| crystal | space group | system | functional | remark | result | measured |
|---|---|---|---|---|---|---|
| Hf2Nb2In | I4/mmm | Al(In), 1 in 5 | r²SCAN+rVV10+SOC | - | mean density of states in a window of roughly ±0.4 eV centred on E_F 0.852 states/eV per atom | - |
| Y4AuAg3 | P4/mmm | Y(Au)^0, 32-atom cell, from the pure elements | r2SCAN | - | E_form 3.34 eV | - |
| Heusler MnCo2Ge | - | Pt(Ge), 1 in 8 | AM05 | - | mean density of states in a window of roughly ±0.4 eV centred on E_F 0.596 states/eV per atom; largest single-site spin moment (m_max) 3.021 μ_B | - |
| NbPdGe | P-62m | Ge(Pd)^0, 27-atom cell, from the pure elements | PBEsol | - | E_form 1.40 eV | - |
| bromellite (beryllium oxide) | - | - | DD-RSH-CAM | - | theoretical bandgap 11.69 eV | band gap = 10.6 eV |
| Hf4Bi2SbP | P-3m1 | Ag(Sb), 1 in 4 | SOGGA | - | mean density of states in a window of roughly ±0.4 eV centred on E_F 0.443 states/eV per atom | - |
| Zn4HfSnO8 | P2/m | F(O) (next to 2 Sn and 2 Zn), 1 in 16 | r2SCAN | - | theoretical widest gap in the density of states around E_F 1.893 eV; theoretical electronic gap between occupied and empty levels 0.000 eV | - |
| Ag2SnSeTe2 | Cm | Cu(Ag), 1 in 12 | HISS | doubtful: the step to a band edge, which was taken from another method's bands, may not hold here | theoretical widest gap in the density of states around E_F 0.734 eV; theoretical electronic gap between occupied and empty levels 0.734 eV | - |